Calculated properties

Task: estimate the HSE06 on r2SCAN geometries result for an O atom (neighbours Zn at 1.91 Å (which has 3 O), In at 2.10 Å (5 O), In at 2.10 Å (4 O); 2.87 Å from the defect) at an O vacancy (charge 0; the missing O was bonded to 2 In, 1 Ga and 1 Zn; nearest metals Zn at 1.8 Å, Ga at 1.9 Å, In at 2.6 Å, In at 2.6 Å and Ga at 3.3 Å) in a-InGaZnO4 at a low density of 4.75 g/cm³ (remark: such values missed their lab check; a learned potential made the glass).
Answer: ¹⁷O quadrupole coupling constant (C_Q) 6.00 MHz and EFG tensor asymmetry 0.40

Q: What does HSE06 on r2SCAN geometries give for an O atom (bonded to 3 Ga; 3.87 Å from the defect) (the higher in coupling of 2 such) at an O vacancy holding two H (charge +2; as one H on metal and a hydroxyl; the missing O was bonded to 3 Ga; nearest metals Ga at 1.8 Å, Ga at 1.9 Å, Ga at 2.2 Å, Ga at 3.4 Å and Ga at 3.7 Å) in non-crystalline Ga-Zn oxide of metal composition Ga:Zn = 5:1 (remark: such values missed their lab check; a learned potential made the glass)?
A: The ¹⁷O quadrupole coupling constant (C_Q) is 6.21 MHz.

Q: What does r2SCAN+rVV10 on rescaled rev-vdW-DF2 geometries give for Ag substituting for one Si atom at a depth of 0.5 Å in Si-terminated tetragonal WSi2(112) (remark: the same calculation in rev-vdW-DF2 missed its lab check on pure metals)?
A: The formation energy of substitutional Ag on the Si site (referenced to the elemental solids) is 0.55 eV and the solute segregation energy (zero at the corresponding site 4.4 Å deep, negative where this site is more stable) is -2.62 eV.

Task: estimate the ωB97M-V//ωB97X-D3(BJ) result for the gas-phase dissociative electron attachment e⁻ + Zr(MeCp)Me(OMe) → Zr(MeCp)Me + OCH3⁻ (remark: not checked against measurements).
Answer: thermochemical threshold E_th(0 K) 3.67 eV

Task: estimate the HSE result for Zr(i) in Si (charge +1, spin 3/2, about Td symmetry, nucleus: Zr with 10 Si at 2.52 to 2.81 Å, part of the defect and with the most spin) (remark: not checked against measurements).
Answer: C_Q(⁹¹Zr) 0.00 MHz

Q: What does r2SCAN+rVV10 give for a free-standing (110) slab of tetragonal (P42/nmc) ZrO2 with 6 cation layers (O exchanged for NH on both surfaces at 2 per 26 Å² each, indexed to lattice parameters 3.6, 3.6 and 5.2 Å) (remark: not checked against measurements; it may have no barrier to the lower form; only metastable)?
A: The average metal–oxygen bond distance for surface O bonded to 4 cations is 2.25 angstrom and the Bader partial charge averaged over surface oxygen atoms bridging 4 cations is -1.35 e.

Task: estimate the HISS result for W(i) in 4H-SiC (total magnetization (μB): 1 for q = +3, 0 for q = +2).
Answer: mass-weighted atomic displacement between the relaxed +3 and +2 charge states 1.90 amu^½ Å and maximum atomic displacement between charge states +3 and +2 0.12 angstrom

Q: What does HSE06 on r2SCAN geometries give for an O atom (bonded to 3 In and 1 Ga at 1.89 to 2.36 Å) in a-In–Ga–Zn–O with cation ratio In:Ga:Zn = 4:2:3 (quenched structure 1, no defects) (remark: such values missed their lab check; a learned potential made the glass)?
A: The ¹⁷O quadrupole coupling constant (C_Q) is 1.63 MHz.

Task: estimate the DD-RSH-CAM result for interstitial Ru in rutile GeO2 (P42/mnm) (remark: a further charge may be stable; a lower state may be missing; this method missed its lab check).
Answer: max. stable charge state q 4 e and lowest stable charge state 0.00 e

Q: What does transition-state theory on r2SCAN+rVV10 give for the reaction [C4H9S]* + HfCp2Cl2 → Cl* + [C4H9S]Hf(C5H5)2Cl (HfCp2Cl2 = dichlorobis(cyclopentadienyl)hafnium) at a full inhibitor layer of butanethiol (bound by BuSH → C4H9S* + ½ H2; 5.7 per nm²) on bare Ru(0001) (1.57 nm² cell, gas at 10 Pa) (remark: not checked against measurements; from a constrained structure, not a true saddle; the final products' energy is unknown; with estimated vibrations)?
A: The lg(r_net / s⁻¹) per site, competing pathways excluded, T = 150 °C is -85.8, the lg(r_net / s⁻¹) per site, competing pathways excluded, T = 250 °C is -69.8 and the lg(r_net / s⁻¹) per site, competing pathways excluded, T = 350 °C is -58.9.

Task: estimate the r2SCAN on HSE06 geometries result for a vacancy of P in zinc-blende GaP (F-43m) (charge +2, spin 1/2, about C3v symmetry, nucleus: P with 4 Ga at 2.35 to 2.37 Å, 5.77 Å from the atom with the most spin, mean of 6 alike) (remark: this charge is never the stable one).
Answer: net spin within the atom's Voronoi cell 0.004 electrons

Q: What does r2SCAN + T-matrix give for Sb(Ga) in GaN (charge state q = 0) (remark: not checked against measurements)?
A: The ν_res for phonon scattering is 2.5 THz.

Q: What does ωB97X-D3(BJ) give for the transition state for the gas-phase ligand-exchange reaction WCl6 + AlH(CH3)2 → WHCl5 + Al(CH3)2Cl (singlet reaction channel)?
A: The imaginary-mode wavenumber (magnitude) is 141 cm^-1 and the Σq_Hirshfeld (atoms of reactant 1) is 0.25 e.

Task: estimate the DD-r2SCAN result for the N(O)-Cu(i) associate in monoclinic HfO2 (P2_1/c, no. 14) (ground-state configuration in each charge state) (remark: its two charges lie on unlike sites or axes; not checked against measurements).
Answer: charge-state transition level (1+/0) referenced to the VBM 2.85 eV, pressure coefficient of the (+1/0) transition level relative to the valence band maximum 6 meV/GPa and linear pressure coefficient of E_CBM − ε(+1/0) 2 meV/GPa

Q: What does GGA-PBEsol give for a 5-atom W cluster on bare TiC(100) (lowest form found, unreacted with the surface) (remark: the same calculation in r2SCAN+rVV10 missed its lab check)?
A: The energy gain per atom on clustering of isolated adatoms (positive if clustering is favorable) is 1.26 eV, the single-atom removal energy, referenced to an isolated adatom on the surface is 1.29 eV, the energy per atom relative to the bulk metal is 1.97 eV and the average binding energy per atom of the supported cluster, free-atom reference (positive = bound) is 7.17 eV.

Q: What does PW6B95-D3(BJ)//ωB97X-D3(BJ) give for the reaction MoF5(g) + SiH4(g) → Mo(SiH3)F4(g) + HF(g) (remark: not checked against measurements)?
A: The Δ‡H at 298 K (doublet PES, referenced to separated reactants) is 129.5 kJ/mol.

Q: What does transition-state theory on rev-vdW-DF2//r2SCAN+rVV10 give for the reaction O-H* + WF6 → O-WF5* + HF (first ligand exchange) on α-cristobalite SiO2(101) with 4.9 single silanols per nm² (1.63 nm² cell) (remark: r2SCAN+rVV10 missed its lab check on barriers)?
A: The log10 of the rate in s⁻¹ per unoccupied site for gas-phase reactant at 1 Torr crossing the barrier at 100 °C is -8.2, the log10 of the rate in s⁻¹ per unoccupied site for gas-phase reactant at 1 Torr crossing the barrier at 200 °C is -6.5, the log10 of the rate in s⁻¹ per unoccupied site for gas-phase reactant at 1 Torr crossing the barrier at 300 °C is -5.3, the log10 of the rate in s⁻¹ per unoccupied site for gas-phase reactant at 1 Torr crossing the barrier at 400 °C is -4.5, the log10 k_ads→TS (k in s⁻¹) at 100 °C is 0.0 and the log10 k_ads→TS (k in s⁻¹) at 200 °C is 2.2.

Task: estimate the ωB97M-V//PBE0-D3(BJ) in PySCF result for the gas-phase reaction Rh(C2H4)2Cp → Rh(C2H4)Cp + C2H4 (remark: not checked against measurements).
Answer: heat of reaction, ΔH, at 298 K 158.1 kJ/mol

Q: What does r²SCAN give for a regular In-O bond near the boundary between an amorphous SiO2 layer and its amorphous InGaZnO4 underlayer (model 2) (0.4 Å into the amorphous SiO2 from interface 1, total charge 0, reaction: among the atoms of In-O + HCl, a step that breaks In-O, In-O and In-O and forms In-O, In-O, In-Cl and Zn-O) (remark: one path at one site in one model; a more direct path may be much lower; an end point may not be fully relaxed; may include a change elsewhere in the stack; not checked against measurements)?
A: The apparent activation energy relative to the separated neutral site and gas-phase HCl is 1.37 eV.

Q: What does scalar-relativistic MP2 give for the technetium–lead neutral-atom pair in isolation (head-on impact, CM-frame energies, lowest electronic state obtained) (remark: not checked against measurements; lacks spin-orbit coupling, which matters here; less sure, as one determinant describes the pair poorly)?
A: The closest-approach distance at 1 eV is 2.080 angstrom, the closest-approach distance at 3 eV is 1.954 angstrom and the closest-approach distance at 30 eV is 1.547 angstrom.

Task: estimate the PBE0-D3(BJ) result for gaseous SiH3N(C(CH3)(NCH3))(CH3).
Answer: shortest C-H distance 1.090 angstrom, longest bonded C-H distance 1.10 angstrom, shortest C-N distance 1.280 angstrom, longest bonded C-N distance 1.44 angstrom, C-C distance 1.50 Å and Si-N interatomic distance 1.76 angstrom

Q: What does r2SCAN-D4//PBE0-D3(BJ) give for the gas-phase reaction ZrCl3(OiPr) → ZrCl2(OiPr) + Cl (remark: not checked against measurements)?
A: The bond dissociation enthalpy (BDE) at 298 K is 490.1 kJ/mol.

Task: estimate the r2SCAN+rVV10 result for the reaction Hf(OiPr)4 → C12H27HfO4* + H* (by C-H scission; Hf(OiPr)4 = tetraisopropoxohafnium) at a full inhibitor layer of acetic acid (bound by AcOH → C2H3O2* + ½ H2; 7.4 per nm²), less one molecule per cell, on clean (110) surface of tungsten (1.48 nm² of surface per supercell) (remark: not checked against measurements).
Answer: E_TS − E(separated reactants) 1.62 eV, activation barrier relative to the adsorbed state 2.38 eV, change in transition-state energy on inhibition, inhibited minus uninhibited, most favourable site on each surface 4.97 eV and reaction energy from the separated reactants to the adsorbed products 1.31 eV

Q: What does HSE06 on r2SCAN geometries give for an In atom (neighbours O at 2.10, 2.16, 2.17, 2.20 and 2.21 Å; nearest metal Zn at 3.05 Å; 2.19 Å from the defect) at an O vacancy (charge +1; the missing O was bonded to 3 In; nearest metals In at 2.2 Å, In at 2.2 Å, In at 2.4 Å, Zn at 3.2 Å and Zn at 3.4 Å) in amorphous In-Zn oxide (In:Zn = 1:1) (remark: not checked against measurements; a learned potential made the glass; it may ionize in a larger cell; this method's Ga and In couplings were 30 to 70% too small in two measured radicals; the isotropic part lacks core polarization; this form is never the stable one in HSE06)?
A: The a_iso(¹¹⁵In) is 1048 MHz, the smallest-magnitude principal value of the ¹¹⁵In hyperfine tensor is 1013 MHz, the middle eigenvalue of the In-115 hyperfine matrix (ordered by magnitude) is 1015 MHz and the ¹¹⁵In HFCC (largest-magnitude principal component) is 1116 MHz.

Task: estimate the transition-state theory on rev-vdW-DF2//r2SCAN+rVV10 (no better than guessing on published processes) result for the initial uptake of tricarbonyl(trimethylenemethane)ruthenium after the inhibitor butylphosphonic acid (100 Pa; a layer with a one-molecule gap in each cell wherever it stays) on bare Ru(0001) versus amorphous TiO2 with 4.1 OH per nm² (precursor at 10 Pa) (remark: this method missed its lab check on sticking probabilities; first steps on ideal surfaces, not a film's selectivity; one patch of a glass that a learned potential made; this approach missed its lab check on selectivity; uptake on Ru(0001) is rough; uptake on TiO2 is rough).
Answer: lg of the substrate-to-substrate uptake rate ratio, Ru(0001) divided by TiO2, T = 150 °C -5.6 and lg of the substrate-to-substrate uptake rate ratio, Ru(0001) divided by TiO2, T = 250 °C -4.6

Q: What does rev-vdW-DF2 give for Ti(CH3CH(CH3)O)4 adsorbed on Si-terminated C54-TiSi2(111) precovered with 17.6 Ti per nm² (slab area 1.82 × 10⁻¹⁴ cm² per cell) (remark: an adsorbed state may be short-lived)?
A: The net QTAIM charge on the adsorbate is -2.02 e, the ΔΦ (after minus before adsorption) is -0.84 eV and the highest adsorbate normal-mode frequency (harmonic approximation) is 3069 cm^-1.

Task: estimate the r2SCAN with HSE06 band edges result for Cl(i) in GaAl7N8 (Cm, no. 8) (chemically ordered alloy) (remark: a lower state may be missing; the host's gap may be too narrow).
Answer: charge-state transition level (1+/1−) referenced to the VBM 3.29 eV and charge-state transition level (1+/1−) under the CBM 1.93 eV

Q: What does HSE give for Cu on In's site in wurtzite InN (P63mc) (with the pure elements as reservoirs) (remark: an unsure finite-size correction; not checked against measurements)?
A: The ΔH_f (E_F = E_VBM + E_g/2) is 3.06 eV, the most stable charge state with the Fermi level at midgap is 2 e, the ΔE_f(q = +2) with the Fermi energy at the VBM is 2.38 eV and the ΔE_f(q = 0) with the Fermi energy at the VBM is 3.67 eV.

Q: What does PBE0-D3(BJ) give for the gas-phase reaction TiEt(NMe2)3 → TiH(NMe2)3 + C2H4 (remark: not checked against measurements)?
A: The one-step enthalpic barrier at 298 K is 159.9 kJ/mol and the ΔS‡ (298 K, 1 bar), one step is -13 J/(mol K).

Task: estimate the r²SCAN result for one chlorine atom introduced into the amorphous Ti37Al27C36 structure (in one cell, at the most stable site, with nearby atoms Al 2.34, Ti 2.58, Al 2.62, Al 2.69 Å away) (remark: a most stable site has a host atom moved to another place, and a lower one may have been missed; a learned potential made the glass).
Answer: approximate volume change per added Cl atom 14.7 Å³ and maximum host-atom displacement d_max (found for carbon) 2.65 angstrom

Task: estimate the HSE06 on r2SCAN geometries result for diamond (Fd-3m) with N on 1.56% of the C sites (2.8×10²¹ cm⁻³) (periodic array of neutral dopants, at the undoped r2SCAN lattice, site symmetry 3m, no spin-orbit coupling) (remark: not checked against measurements).
Answer: calculated undoped host band gap 5.295 eV

Q: What does r2SCAN+rVV10 give for a C atom (bonded to O and Mo; one of 4 alike) of intact adsorbed Mo(CO)6 on clean (110)-oriented NiAl surface (1.08 nm⁻² coverage) (remark: at best metastable, as a reacted form is lower)?
A: The d_C-O is 1.14 angstrom, the d_C-Mo is 2.07 angstrom and the height relative to the topmost heavy atom of the surface before adsorption is 2.8 angstrom.